DFT results

DFT (PBEsol) gives Ge2C (I-4m2) a lowest ω_opt(Γ) (< 0 if imaginary) of 86.62 cm-1.

DFT (r2SCAN) gives tetragonal CdSc2InN (No. 123) a lowest ω_opt(Γ) (< 0 if imaginary) of 70.84 cm-1, a basal-plane ρ_e-ph at 300 K of 29.20 μΩ-cm, an e-ph resistivity at 300 K (I ∥ c) of 38.93 μΩ-cm, a λ of 0.327 and an electronic mean free path ℓ at 300 K of 6.752 nm.

HSE12s predicts that monoclinic CuSn2GaO4 (No. 12) (uniaxially strained by +3% along [001]) has a lowest ω_opt(Γ) (< 0 if imaginary) of 77.97 cm-1.

DFT (PBEsol) predicts that InAu2Bi (Pm) has a lowest ω_opt(Γ) (< 0 if imaginary) of 26.98 cm-1.

DFT (PBEsol) predicts that tetragonal CaZr2Pt2 (No. 139) has a lowest ω_opt(Γ) (< 0 if imaginary) of 103.1 cm-1.

PET-OMAD-S (machine-learned potential) gives trigonal Hg2Zn4S3Se3 (No. 156) a lowest ω_opt(Γ) (< 0 if imaginary) of 21.48 cm-1.

DFT (r2SCAN) predicts that rhombohedral ordered Mg0.25Cd0.75Te0.75Se0.25 (No. 160) has a lowest ω_opt(Γ) (< 0 if imaginary) of 37.22 cm-1, an average electronic part of the relative permittivity of 6.525 and a zero-frequency electronic refractive index (directional average) of 2.554.

MACE-MPA-0 (machine-learned potential) predicts that orthorhombic RbKAuP (No. 40) (remark: doubtful: it relaxed to a cell whose proportions differ from the given one's by over 8%) has a lowest ω_opt(Γ) (< 0 if imaginary) of 19.95 cm-1.

SevenNet-0 (machine-learned potential) gives rhombohedral MgBi2HfO6 (No. 146) a lowest ω_opt(Γ) (< 0 if imaginary) of 71.94 cm-1.

PET-OMAD-S (machine-learned potential) predicts that cubic BaMoO3 (uniaxially strained by -3% along [111]) has a lowest ω_opt(Γ) (< 0 if imaginary) of 130.7 cm-1.

DFT (LDA) predicts that In3GaAsBi3 (R3m) has a lowest ω_opt(Γ) (< 0 if imaginary) of 22.25 cm-1.

hybrid DFT (HSE06) predicts that trigonal ordered GaP0.5As0.5 (No. 156) (+3.38% shear, axes [11-20] and [1-100]) has a lowest ω_opt(Γ) (< 0 if imaginary) of 42.84 cm-1.